Computed values

Task: estimate the PET-OMat-S (machine-learned potential) result for Ga5PAsSb3 (R3m) (+0.5% strain applied along the [11-20] axis).
Answer: mean atomic volume 27.0 Å3/atom